Calculated properties

Crystal	Symmetry	Functional	Remark	Result
tetragonal AmOI	P4/nmm	r²SCAN+rVV10	-	unscreened Drude plasma frequency ħω_p 0.50 eV; minimum unscreened ħω_p over polarizations 0.07 eV; lowest volume plasmon energy E$_{p}$ 15.24 eV; solar-weighted absorptance of an optically thick sample 84 %; daylight transmittance of a 10 nm film 90 %; hyperbolic spectral bandwidth Δ(ħω) 0.00 eV
NaTl-type lithium aluminide	-	r2SCAN	-	avg. Bader vol. (Li) 3.7 Å³; avg. Bader vol. (Al) 28.2 Å³
triclinic NiAsO$_{3}$	P1	r²SCAN+U	-	Curie-Weiss temperature θ$_{CW}$ -32 K
monoclinic NaBaCuO$_{2}$	P2/c	r2SCAN	-	electron effective mass m* 0.58 m₀
monoclinic KLiSiP$_{2}$	C2/m	r2SCAN	-	mean Bader effective charge Q$_{B}$ of K 0.80 e; mean Bader effective charge Q$_{B}$ of Li 0.85 e; mean Bader effective charge Q$_{B}$ of Si 1.85 e; mean Bader effective charge Q$_{B}$ of P -1.75 e
monoclinic Mg$_{8}$CuZn$_{2}$	C2/m	r2SCAN	-	interband part of Im ε(ω) at a photon energy of 0.5 eV 99; interband part of Im ε(ω) at a photon energy of 0.75 eV 45; interband part of Im ε(ω) at a photon energy of 1 eV 42; interband part of Im ε(ω) at a photon energy of 1.25 eV 60; interband part of Im ε(ω) at a photon energy of 1.5 eV 45; interband part of Im ε(ω) at a photon energy of 2 eV 20
V2CrPd6	Fmmm	r2SCAN	-	magnetic moment 0.0 Bohr magnetons per atom
TbMoB4	Pbam	GW (G0W0 from HSE06)	4f levels left out	calculated E$_{g}$ (direct) 0.55 eV; renormalisation factor Z at the valence-band maximum 0.77; QP weight at the CBM 0.79